Computed values

GaAlS3 (Pnma) / r2SCAN meta-GGA / electron effective mass along the b axis 0.23 mₑ / effective mass of electrons along the crystallographic a axis 1.6 mₑ / conduction-band effective mass along c 2.7 mₑ